PBE run on hexagonal Pb5Rh3Cs (space group P6/mmm) finished: net spin moment = 0.0 μB/atom
r2SCAN run on tetragonal Li4O3H2 (space group I4/mmm) finished: net spin moment = 0.0 μB/atom
r2SCAN run on tetragonal Al3BaRbSi (space group P4/nmm) finished: net spin moment = 0.0 μB/atom
r2SCAN run on monoclinic NbCuLa2O6 (space group P21/c) finished: net spin moment = 0.0 μB/atom
r²SCAN+rVV10 run on TbScBr2Cl4 (space group P42nm) (remark: 4f moments left out) finished: net spin moment = 0.0 μB/atom
r2SCAN run on tetragonal BiPd2Y4Ca (space group I4/mcm) finished: net spin moment = 0.0 μB/atom
r2SCAN run on tetragonal SnClF (tin(II) chloride fluoride) (space group P4/nmm) finished: net spin moment = 0.0 μB/atom
r2SCAN run on hexagonal SrBa2H6 (space group P-62m) finished: net spin moment = 0.0 μB/atom
r2SCAN run on hexagonal CuNi4Sc (space group P-6m2) finished: net spin moment = 0.2 μB/atom
r2SCAN run on tetragonal Ir3P2 (space group P4/nmm) finished: net spin moment = 0.0 μB/atom
rev-vdW-DF2 run on rhombohedral Tm2SiI2 (space group R-3m) (remark: 4f moments left out) finished: net spin moment = 0.0 μB/atom
r2SCAN run on orthorhombic Al11AcSiO17N2 (space group Cmc21) finished: net spin moment = 0.0 μB/atom
r2SCAN run on AcCu3Zn2 (space group P6/mmm) finished: net spin moment = 0.0 μB/atom
r2SCAN run on tetragonal CdK2SiO4 (space group I-4) finished: net spin moment = 0.0 μB/atom
PBEsol run on monoclinic NiPrAs2 (space group P21/m) (remark: 4f moments left out) finished: net spin moment = 0.0 μB/atom
r²SCAN+rVV10 run on olivine-type Mg2GeSe4 finished: net spin moment = 0.0 μB/atom
r2SCAN run on cubic Ti2In2O7 (space group Fd-3m) finished: net spin moment = 0.0 μB/atom
PBE run on tetragonal Os2BaP2 (space group I4/mmm) finished: net spin moment = 0.0 μB/atom
r²SCAN+U run on monoclinic FeLa2LiO6 (space group C2/m) finished: net spin moment = 0.0 μB/atom
r2SCAN run on orthorhombic PtIrSi (space group Pnma) finished: net spin moment = 0.0 μB/atom
r²SCAN+rVV10 run on scheelite-type silver periodate finished: net spin moment = 0.0 μB/atom
r2SCAN run on tetragonal RaRb2H4 (space group I-42d) finished: net spin moment = 0.0 μB/atom
r2SCAN run on hexagonal MoCuSe2F (space group P-6m2) finished: net spin moment = 0.0 μB/atom
r2SCAN run on tetragonal Al3Ir3La2 (space group P4/nmm) finished: net spin moment = 0.0 μB/atom
r2SCAN run on fluorite-type nickel disilicide finished: net spin moment = 0.0 μB/atom
r²SCAN+rVV10 run on trigonal La2O2Se (lanthanum oxyselenide) (space group P-3m1) finished: net spin moment = 0.0 μB/atom
r2SCAN run on hexagonal PtYAs (space group P63/mmc) finished: net spin moment = 0.0 μB/atom
r2SCAN run on body-centered cubic vanadium finished: net spin moment = 0.0 μB/atom
r2SCAN run on cubic BiAuBa (space group F-43m) finished: net spin moment = 0.0 μB/atom
r2SCAN run on Li2AcSn (space group Fm-3m) finished: net spin moment = 0.0 μB/atom
r²SCAN+D4 run on trigonal ScTe2 (space group P-3m1) finished: net spin moment = 0.0 μB/atom
r2SCAN run on orthorhombic IrLu3 (space group Pnma) finished: net spin moment = 0.0 μB/atom